compound; space group; functional; mean free path of conduction electrons at 300 K with the r2SCAN meta-GGA [nm]
Zr₂ScN₃; P6₃mc; phonons alone in r²SCAN, at 300 K; 12.6
V₂CH₂; P3̄m1; phonons alone in r²SCAN, at 300 K; 5.5
Y₃GeSe₂; Immm; phonons alone in r²SCAN, at 300 K; 11.6
Al₂Zn₂PrLi; Cmmm; phonons alone in r²SCAN, at 300 K; 8.8